crystal, system, method, lower of the two C vibrational frequencies perpendicular to the path (host atoms fixed) [cm⁻¹], "C vibrational frequency (higher of two transverse modes, frozen lattice) [cm⁻¹]"
inward-diffusion transition state of C at the ferromagnetic Co(0001) surface, "C at 2.1 at./nm², between its strongest binding sites 0 to 2.15 Å and 2.15 to 4.3 Å under the surface", rev-vdW-DF2, 748, 762